Formula & Case & Theory & Remark & IAO atomic charge of hafnium in the electronic ground state [e] \\
\hline
orthorhombic HfO2(100) on amorphous Al2O3 & Hf atom (bonded to 6 O at 2.01 to 2.14 Å; 1.6 Å into the orthorhombic HfO2 from the interface) in a stack & HSE06 hybrid DFT & one small model of the interface & 1.52 \\